## GeSi₉ [Cm]
PBEsol results
formation energy: 0.00 eV per atom

## NaSrMn₂F₇ [Imma]
r2SCAN results
magnetic moment: 0.00 μB/atom

## Al₁₂Sb₃PAs₈ [Cm], +1.5% biaxial strain in the (001) plane
PBE0@PBE results
calculated band-gap energy: 2.58 eV

## InGa₃N₄ [Amm2]
PET-OMat-S (machine-learned potential) results
atomic volume: 12.8 Å^3/atom